excess chlorine atom in a-WN, ensemble average over cells, strongest binding site half occupied when equilibrated with ideal Cl2 gas; DFT (r2SCAN) (remark: not checked against measurements; a most stable site has a host atom moved to another place, and a lower one may have been missed; the glass itself settled at a site, which makes this unsure; a learned potential made the glass); log₁₀(p/bar) of the gas at 25 °C: 8.2; log₁₀(p/bar) of the gas at 100 °C: 8.5; log₁₀(p/bar) of the gas at 400 °C: 8.8
an extra N atom in amorphous Ti42Si8N50, mean over cells, most stable site half filled in equilibrium with ideal N2 gas; DFT (r2SCAN) (remark: not checked against measurements; the glass itself settled at a site, which makes this unsure; a most stable site has a host atom moved to another place, and a lower one may have been missed; a learned potential made the glass); log₁₀(p/bar) of the gas at 25 °C: -70.3; log₁₀(p/bar) of the gas at 100 °C: -54.3; log₁₀(p/bar) of the gas at 400 °C: -26.1
excess fluorine atom in a-Ti42Si8N50, ensemble average over cells, strongest binding site half occupied when equilibrated with ideal F2 gas; DFT (r2SCAN) (remark: not checked against measurements; a most stable site has a host atom moved to another place, and a lower one may have been missed; a learned potential made the glass); log₁₀(p/bar) of the gas at 25 °C: -152.4; log₁₀(p/bar) of the gas at 100 °C: -120.1; log₁₀(p/bar) of the gas at 400 °C: -63.0
excess hydrogen atom in a-Ta2N, ensemble average over cells, strongest binding site half occupied when equilibrated with ideal H2 gas; DFT (r2SCAN) (remark: not checked against measurements; a learned potential made the glass); log₁₀(p/bar) of the gas at 25 °C: -13.2; log₁₀(p/bar) of the gas at 100 °C: -9.2; log₁₀(p/bar) of the gas at 400 °C: -2.0
excess fluorine atom in a-Ta36Si14N50, ensemble average over cells, strongest binding site half occupied when equilibrated with ideal F2 gas; PBEsol on rescaled r2SCAN geometries (remark: not checked against measurements; a cell of the glass isn't fully settled; a learned potential made the glass); log₁₀(p/bar) of the gas at 25 °C: -117.1; log₁₀(p/bar) of the gas at 100 °C: -91.8; log₁₀(p/bar) of the gas at 400 °C: -47.0